Task: estimate the SOGGA11 result for a neutral Ag-on-Se antisite in Y4AgSeS2 in P2/m (32-atom cell).
Answer: density of states within about 0.4 eV of the Fermi level 0.545 states/eV per atom

Task: estimate the DFT (LDA) result for OS2Sc2 in P4/nmm.
Answer: density of states within about 0.4 eV of the Fermi level 0.214 states/eV per atom

Task: estimate the r2SCAN+D3(BJ)-ATM result for InPt2ScSr in I-4m2.
Answer: density of states within about 0.4 eV of the Fermi level 0.608 states/eV per atom

Q: What does r2SCAN+rVV10 give for Ga_{Sn} in HfPt2Se8Sn in P-1 (1 in 4)?
A: The density of states within about 0.4 eV of the Fermi level is 0.192 states/eV per atom.

Q: What does OFR2 give for Al3IrMg2 in P63/mmc?
A: The density of states within about 0.4 eV of the Fermi level is 0.392 states/eV per atom.

Task: estimate the r2SCAN+SOC result for a neutral N interstitial in PdAu3Cu2In3 in P-62m (27-atom cell).
Answer: density of states within about 0.4 eV of the Fermi level 0.308 states/eV per atom

Task: estimate the hybrid DFT (HSE06) result for Mg2Th in Fd-3m.
Answer: density of states within about 0.4 eV of the Fermi level 0.837 states/eV per atom

Task: estimate the TM result for In_{Au} (site 2 of 2) in Au4Ta in C2/m (1 in 24).
Answer: density of states within about 0.4 eV of the Fermi level 0.635 states/eV per atom

Task: estimate the DFT-PBEsol result for neutral Sc_{In} in InMgSc2 in Cmcm (32-atom cell).
Answer: density of states within about 0.4 eV of the Fermi level 0.968 states/eV per atom

Task: estimate the DFT-PBEsol result for As_{P} (next to 4 Cu and 3 Zr) in Cu2P3Zr2 in P-1 (1 in 12).
Answer: density of states within about 0.4 eV of the Fermi level 0.372 states/eV per atom

Q: What does DFT (r2SCAN) give for Mg_{Hf} (15-fold site) in AlHf3N in Cmcm (1 in 18)?
A: The density of states within about 0.4 eV of the Fermi level is 0.468 states/eV per atom.

Task: estimate the DFT (r2SCAN) result for S_{B} (site 2 of 3) in yttrium tetraboride in P4/mbm (6.25% S).
Answer: density of states within about 0.4 eV of the Fermi level 0.155 states/eV per atom